Calculated properties

Within DFT-HSE06, IrPt₂Cu [Pmmm] is found to have a lowest ω_opt(Γ) (< 0 if imaginary) of 103.0 cm^-1.

NbSe (niobium monoselenide) [P6₃/mmc] (on the lattice of NbS) was studied in HISS, where its lowest ω_opt(Γ) (< 0 if imaginary) equals 190.0 cm^-1.

Within DFT-r2SCAN, wurtzite beryllium telluride is found to have a lowest ω_opt(Γ) (< 0 if imaginary) of 69.94 cm^-1, an average lattice thermal conductivity at 300 K of 61.87 W/mK, a lattice contribution to the thermal conductivity normal to the c axis at 300 K of 62.38 W/mK, a c-axis κ_lat at 300 K of 60.84 W/mK and a directionally averaged lattice thermal conductivity at 300 K without isotope scattering of 122.6 W/mK.

SbSeO [I4/mmm] (on the lattice of SbSO) was studied in SevenNet-0 (machine-learned potential), where its lowest ω_opt(Γ) (< 0 if imaginary) equals 40.98 cm^-1.

La₂PtAl₃ [R-3m] was studied in DFT-r2SCAN, where its lowest ω_opt(Γ) (< 0 if imaginary) equals 81.33 cm^-1.

Measurements on BaAl2O4 (P63) find a refractive index of 1.683 (at 589 nm). Within DFT-PBEsol, BaAl₂O₄ (barium aluminate) [C2] is found to have a lowest ω_opt(Γ) (< 0 if imaginary) of 42.70 cm^-1, a mean electronic dielectric constant ε_∞ of 3.073 and an orientationally averaged refractive index in the long-wavelength limit of 1.753.

CdZn₄Se₂Te₃ [R3m] was studied in DFT-PBEsol, where its lowest ω_opt(Γ) (< 0 if imaginary) equals 25.13 cm^-1.

Ca2MgN2 [C2/m] (+1% biaxial strain in the (001) plane) was studied in DFT-HSE06, where its lowest ω_opt(Γ) (< 0 if imaginary) equals 137.6 cm^-1.

Within DFT (LDA), Na₂CdF₆ [Fm-3m] is found to have a lowest ω_opt(Γ) (< 0 if imaginary) of -118.4 cm^-1.

ZnTiPt₆ [P4/mmm] was studied in DFT-HSE06, where its lowest ω_opt(Γ) (< 0 if imaginary) equals 86.50 cm^-1.

HfSn₂GeO₈ [Cmm2] was studied in PET-OMat-S (machine-learned potential), where its lowest ω_opt(Γ) (< 0 if imaginary) equals 95.62 cm^-1, its average lattice thermal conductivity at 300 K equals 16.12 W/mK and its directionally averaged lattice thermal conductivity at 300 K without isotope scattering equals 16.45 W/mK.

Ru5Ni [P4/mmm] (on the lattice of Fe5Ni) was studied in DFT-HSE06, where its lowest ω_opt(Γ) (< 0 if imaginary) equals 106.3 cm^-1.

Within DFT-PBEsol, YCuTe₂O₈ [P-1] is found to have a lowest ω_opt(Γ) (< 0 if imaginary) of -93.93 cm^-1.

Cd₄STe₃ [P3m1] was studied in PET-OMat-S (machine-learned potential), where its lowest ω_opt(Γ) (< 0 if imaginary) equals 24.39 cm^-1.

Ba₂LaTaSe₆ [R-3] was studied in r2SCAN+D3(BJ), where its lowest ω_opt(Γ) (< 0 if imaginary) equals 32.01 cm^-1.

SrMgZn₂Ge₂ [P-3m1] (-0.8% biaxial strain in the (0001) plane) was studied in DFT-HSE06, where its lowest ω_opt(Γ) (< 0 if imaginary) equals 51.68 cm^-1.

Within DFT-r2SCAN, L12 TiPd₃ (-3% uniaxial strain along [111]) is found to have a lowest ω_opt(Γ) (< 0 if imaginary) of 130.5 cm^-1.

Within PBEsol+U, Li₃UO₄ [I4/mmm] (+3% uniaxial strain along [100]) (remark: doubtful) is found to have a lowest ω_opt(Γ) (< 0 if imaginary) of 102.4 cm^-1.

Within DFT-HSE06, ZnSiSb₂ [I-42d] (-0.5% biaxial strain in the (100) plane) is found to have a lowest ω_opt(Γ) (< 0 if imaginary) of 58.92 cm^-1.

Within SevenNet-0 (machine-learned potential), Cs2K2ZnBi2 [R-3m] is found to have a lowest ω_opt(Γ) (< 0 if imaginary) of 21.69 cm^-1.

Within DFT-r2SCAN, In₄S₂Te₃Se [P1] (+1% biaxial strain in the (010) plane) is found to have a lowest ω_opt(Γ) (< 0 if imaginary) of 33.91 cm^-1.

SrLa₂SnO₆ [R-3] (-4.5% uniaxial strain along [11-20]) was studied in DFT-PBEsol, where its lowest ω_opt(Γ) (< 0 if imaginary) equals 94.87 cm^-1, its mean electronic dielectric constant ε_∞ equals 4.390 and its orientationally averaged refractive index in the long-wavelength limit equals 2.095.

Within MACE-MPA-0 (machine-learned potential), Nb₂NiAl₈ [P4/mmm] is found to have a lowest ω_opt(Γ) (< 0 if imaginary) of 100.5 cm^-1.

Within DFT-r2SCAN, MoPt₂Ni [P4/mmm] is found to have a lowest ω_opt(Γ) (< 0 if imaginary) of 90.40 cm^-1.

Within DFT-HSE06, Cs₂Na₂HgSb₂ [R-3m] is found to have a lowest ω_opt(Γ) (< 0 if imaginary) of 19.78 cm^-1.

Within MACE-MPA-0+D3(BJ) (machine-learned potential), CdI2-type vanadium diiodide (+1.5% uniaxial strain along [1-100]) is found to have a lowest ω_opt(Γ) (< 0 if imaginary) of 95.76 cm^-1.

Within DFT-r2SCAN, AlB₂P₃ [P3m1] (at 4 GPa) is found to have a lowest ω_opt(Γ) (< 0 if imaginary) of 118.7 cm^-1.

InHBrI [R3m] (on the lattice of YHBrI) was studied in rVV10, where its lowest ω_opt(Γ) (< 0 if imaginary) equals -223.3 cm^-1.

Within r2SCAN+D3(BJ), InGaTe₃ [Cmc2₁] is found to have a lowest ω_opt(Γ) (< 0 if imaginary) of 24.31 cm^-1.

BaBi2ZrO6 [R-3] was studied in DFT-PBEsol, where its lowest ω_opt(Γ) (< 0 if imaginary) equals 58.81 cm^-1, its mean electronic dielectric constant ε_∞ equals 5.164, its orientationally averaged refractive index in the long-wavelength limit equals 2.272 and its signed birefringence (n_ε − n_ω) equals -0.048.

Pt₂CuZn [I4/mmm] was studied in PET-OMAD-S (machine-learned potential), where its lowest ω_opt(Γ) (< 0 if imaginary) equals 100.7 cm^-1.

Within GFN1-xTB (tight binding), In₄AsP₃ [Pm-3m] is found to have a lowest ω_opt(Γ) (< 0 if imaginary) of 32.11 cm^-1.